Calculated properties

Calculations on the second intermediate in the aqueous cleavage of the Si-Si bond of SiF-Si across the dimer of a nine-atom cage cut from Si(100) and capped with H (a cluster model of silicon) by HF2⁻ (3 further explicit waters, etchant at 1 mol/L, associative path; at this point: with the bond broken and a new group on the center) with ωB97M-V/SMD//B3LYP-D4 yield an IAO atomic charge at the Si centre of 1.16 e and a charge of the departing Si atom in the intrinsic atomic orbital basis of -0.41 e.

With ωB97M-V/SMD//B3LYP-D4, we obtain for the third intermediate in the aqueous cleavage of the Si-C bond of Si(OH)3-CH2SiH3 (a cluster model of SiC or SiCO) by H3PO4 (3 further explicit waters, etchant at 1 mol/L, dissociative path; at this point: with the bond broken and nothing in its place) an IAO atomic charge at the Si centre of 1.90 e and a charge of the departing C atom in the intrinsic atomic orbital basis of -0.89 e.

With ωB97M-V/SMD//B3LYP-D4, we obtain for the third transition state in the aqueous cleavage of the Si-Si bond of SiH2(OH)-SiH(SiH3)2 (a cluster model of silicon) by HF2⁻ (3 further explicit waters, etchant at 1 mol/L, associative path; at this point: H transfer) an IAO atomic charge at the Si centre of 1.43 e and a charge of the departing Si atom in the intrinsic atomic orbital basis of -0.26 e.

With ωB97M-V/SMD//B3LYP-D4, we obtain for the third transition state in the aqueous cleavage of the Si-H bond of Si(SiH3)(CH3)(OH)-H (a cluster model of silicon with carbon) by F⁻ (3 further explicit waters, etchant at 1 mol/L, associative path; at this point: H transfer) an IAO atomic charge at the Si centre of 1.45 e and a charge of the departing H atom in the intrinsic atomic orbital basis of -0.44 e.

With ωB97M-V/SMD//B3LYP-D4, we obtain for the second intermediate in the aqueous cleavage of the Si-Sb bond of SiH2(OH)-SbH2 (a cluster model of antimony-doped silicon) by OH⁻ (3 further explicit waters, etchant at 1 mol/L, associative path; at this point: with the bond broken and a new group on the center) an IAO atomic charge at the Si centre of 1.37 e and a charge of the departing Sb atom in the intrinsic atomic orbital basis of -0.53 e.

Calculations on the third intermediate in the aqueous cleavage of the Si-Si bond of Si(OH)F2-SiH3 (a cluster model of silicon) by HF2⁻ (3 further explicit waters, etchant at 1 mol/L, associative path; at this point: with the bond broken and a new group on the center) with ωB97M-V/SMD//B3LYP-D4 yield an IAO atomic charge at the Si centre of 2.08 e and a charge of the departing Si atom in the intrinsic atomic orbital basis of -0.27 e.

With ωB97M-V/SMD//B3LYP-D4, we obtain for the third transition state in the aqueous cleavage of the Si-Si bond of SiH(GeH3)2-SiH3 (a cluster model of SiGe) by F⁻ (3 further explicit waters, etchant at 1 mol/L, associative path; at this point: Si-O forms and H transfer) an IAO atomic charge at the Si centre of 0.81 e, a charge of the departing Si atom in the intrinsic atomic orbital basis of -0.08 e and a bond order (Wiberg) of the nascent Si–O bond of 0.29.

With ωB97M-V/SMD//B3LYP-D4, we obtain for the third transition state in the aqueous cleavage of the Si-Si bond of SiH2(OH)-Si(SiH3)3 (a cluster model of silicon) by F⁻ (3 further explicit waters, etchant at 1 mol/L, associative path; at this point: H transfer) an IAO atomic charge at the Si centre of 1.42 e and a charge of the departing Si atom in the intrinsic atomic orbital basis of -0.34 e.

Calculations on the fifth transition state in the aqueous cleavage of the Si-Sn bond of SiF3-SnH3 (a cluster model of SiGeSn) by OH⁻ (3 further explicit waters, etchant at 1 mol/L, associative path; at this point: H transfer) with ωB97M-V/SMD//B3LYP-D4 yield an IAO atomic charge at the Si centre of 2.00 e and a charge of the departing Sn atom in the intrinsic atomic orbital basis of 0.10 e.

With ωB97M-V/SMD//B3LYP-D4, we obtain for the third transition state in the aqueous cleavage of the Si-C bond of Si(CH2SiH3)2(OH)-CH2SiH3 (a cluster model of SiC or SiCO) by acid hydrolysis with H3O⁺ (3 further explicit waters, etchant at 1 mol/L, dissociative path; at this point: H transfer) an IAO atomic charge at the Si centre of 1.63 e and a charge of the departing C atom in the intrinsic atomic orbital basis of -0.89 e.

Calculations on the third transition state in the aqueous cleavage of the Si-Si bond of SiH2(OH)-SiH2F (a cluster model of silicon) by OH⁻ (3 further explicit waters, etchant at 1 mol/L, associative path; at this point: H transfer) with ωB97M-V/SMD//B3LYP-D4 yield an IAO atomic charge at the Si centre of 1.35 e and a charge of the departing Si atom in the intrinsic atomic orbital basis of 0.49 e.

Calculations on the second intermediate in the aqueous cleavage of the Si-Si bond of SiH2F-SiH3 (a cluster model of silicon) by OH⁻ (3 further explicit waters, etchant at 1 mol/L, associative path; at this point: with the bond broken and a new group on the center) with ωB97M-V/SMD//B3LYP-D4 yield an IAO atomic charge at the Si centre of 1.43 e, a charge of the departing Si atom in the intrinsic atomic orbital basis of -0.20 e and a Wiberg bond index of the newly formed Si–O bond of 0.83.

With ωB97M-V/SMD//B3LYP-D4, we obtain for the intermediate in the aqueous cleavage of the Si-Si bond of SiH2-Si on an edge of a ten-atom cage cut from silicon and capped with H, as on a (100) face (a cluster model of silicon) by water (3 further explicit waters, in pure water, direct path with no adduct; at this point: with the bond broken and a new group on the center) an IAO atomic charge at the Si centre of 0.87 e, a charge of the departing Si atom in the intrinsic atomic orbital basis of -0.39 e and a Wiberg bond index of the newly formed Si–O bond of 0.72.

With ωB97M-V/SMD//B3LYP-D4, we obtain for the third transition state in the aqueous cleavage of the Si-Si bond of SiH(OH)2-SiH3 (a cluster model of silicon) by HF2⁻ (3 further explicit waters, etchant at 1 mol/L, associative path; at this point: H transfer) an IAO atomic charge at the Si centre of 1.71 e and a charge of the departing Si atom in the intrinsic atomic orbital basis of -0.07 e.

Calculations on the second intermediate in the aqueous cleavage of the Si-Ge bond of SiH(GeH3)F-GeH3 (a cluster model of SiGe) by water (3 further explicit waters, in pure water, associative path; at this point: with the bond broken and a new group on the center) with ωB97M-V/SMD//B3LYP-D4 yield an IAO atomic charge at the Si centre of 1.31 e, a charge of the departing Ge atom in the intrinsic atomic orbital basis of -0.33 e and a Wiberg bond index of the newly formed Si–O bond of 0.77.

With ωB97M-V/SMD//B3LYP-D4, we obtain for the third transition state in the aqueous cleavage of the Si-Ge bond of Si(GeH3)(OH)2-GeH3 (a cluster model of SiGe) by water (helped by H3PO4) (3 further explicit waters, etchant at 1 mol/L, associative path; at this point: 2 H transfers) an IAO atomic charge at the Si centre of 1.55 e and a charge of the departing Ge atom in the intrinsic atomic orbital basis of -0.13 e.